## trigonal KSc(SO₄)₂ in P-3, trigonal
r2SCAN+rVV10 results
magnetic moment: 0.00 μ_B/atom